Computed values

BaY2O2 in No. 139 by DFT-LDA → heat of formation -2.58 eV atom⁻¹
SnCd3Se4 in I-42m by DFT (r2SCAN) → heat of formation -0.57 eV atom⁻¹
Zr3In in P63/mmc by hybrid DFT (HSE06) (remark: doubtful: it includes the strain energy of another functional's geometry) → heat of formation -0.26 eV atom⁻¹
CsRb2Ag3BiSb in R3m by DFT (PBEsol) → heat of formation -0.28 eV atom⁻¹
CdAt2 in R-3m by LAK (remark: doubtful: it includes the strain energy of another functional's geometry) → heat of formation -0.83 eV atom⁻¹
LaTa2Fe3 in No. 123 by r2SCAN+rVV10 (remark: doubtful: a missing or small moment may come from starting with too little spin, or none) → heat of formation 0.22 eV atom⁻¹
Ru2PdNi3GeSi2 in No. 38 by DFT (PBEsol) → heat of formation -0.50 eV atom⁻¹
FeZn2Al4Ga2 in No. 38 by DFT (r2SCAN) → heat of formation 0.02 eV atom⁻¹
Ni8Au in No. 139 by DFT (r2SCAN) → heat of formation 0.06 eV atom⁻¹
Au4Ag4Sn in No. 139 by hybrid DFT (HSE06) (remark: doubtful: it includes the strain energy of another functional's geometry) → heat of formation -0.06 eV atom⁻¹
scandium sesquiselenide (Sc2Se3) in No. 164 by SCAN+rVV10 → heat of formation -1.87 eV atom⁻¹
ordered In0.75Al0.25As in No. 38 by PBEsol+D3(BJ) (remark: doubtful: it includes the strain energy of another functional's geometry) → heat of formation -0.16 eV atom⁻¹
SnC2N4 in No. 224 by PET-MAD-S 1.6 (machine-learned potential) → heat of formation 0.36 eV atom⁻¹
KAg3ClF5 in No. 6 by PET-MAD-S 1.6 (machine-learned potential) → heat of formation -1.50 eV atom⁻¹
ordered Cs1.5Na1.5As in No. 166 by r2SCAN-L (remark: doubtful: it includes the strain energy of another functional's geometry) → heat of formation -0.44 eV atom⁻¹
La2Zn2SiGe in C2/m by r2SCAN+SOC (remark: doubtful: it includes the strain energy of another functional's geometry) → heat of formation -0.76 eV atom⁻¹
AgCd2AlO4 in I-42m by DFT (PBEsol) → heat of formation -1.43 eV atom⁻¹
HfV2SnS8 in No. 6, free-standing 2D crystal, 1 layer by BEEF-vdW → heat of formation -0.86 eV atom⁻¹
BaAu2SnSb in No. 119 by DFT-LDA (remark: doubtful: it includes the strain energy of another functional's geometry) → heat of formation -0.55 eV atom⁻¹
Zn2CdHg4STe6 in No. 8 by optPBE-vdW (remark: doubtful: it includes the strain energy of another functional's geometry) → heat of formation -0.23 eV atom⁻¹
CuBiSF2 in No. 63 by r2SCAN+D3(BJ)+SOC (remark: doubtful: it includes the strain energy of another functional's geometry) → heat of formation -1.37 eV atom⁻¹
Cs2H2SSe in No. 2 by DFT (PBEsol) → heat of formation -0.76 eV atom⁻¹
ordered Hf0.75Ti0.25TaCr in No. 10 by r2SCAN+rVV10 (remark: doubtful: it includes the strain energy of another functional's geometry) → heat of formation 0.27 eV atom⁻¹
CePtIn in No. 189 by hybrid DFT (HSE06) (remark: doubtful: it includes the strain energy of another functional's geometry) → heat of formation -1.07 eV atom⁻¹
Nb5Pd4As4 in I4/m by MACE-MPA-0 (machine-learned potential) → heat of formation -0.53 eV atom⁻¹
Mo3S2Se3Te in No. 8, free-standing 2D crystal, 1 layer by r2SCAN+D3(BJ) → heat of formation -0.67 eV atom⁻¹
ordered Hg0.25Zn0.75S0.75Te0.125Se0.125 in No. 6 by DFT (PBEsol) → heat of formation -0.55 eV atom⁻¹
AgSn2As3 in No. 9 by DFT (r2SCAN) (remark: doubtful: it includes the strain energy of another functional's geometry) → heat of formation -0.05 eV atom⁻¹
CoAgAl2 in No. 119 by PET-OMat-S (machine-learned potential) → heat of formation -0.16 eV atom⁻¹
rutile magnesium difluoride in No. 136 by DFT (r2SCAN) → heat of formation -3.83 eV atom⁻¹; vs experimental value: formation enthalpy = -1124 kJ/mol (rutile)
ScCo2Ga3 in No. 63 by WC → heat of formation -0.46 eV atom⁻¹
Ag3Cu2Al3 in No. 156 by PET-MAD-S 1.6 (machine-learned potential) → heat of formation 0.02 eV atom⁻¹